Calculated properties

- TaRu2Te6 [C2/m]: r2SCAN+rVV10 Te 5p orbital occupancy per atom 4.1, normalized first moment of the occupied Te 5p projected density of states about EF -3.53 eV
- AgCu3Ta4O12 [Im-3]: r2SCAN O 2p orbital occupancy per atom 5.0, DOS-weighted average of E − E_VBM over occupied O 2p states -5.71 eV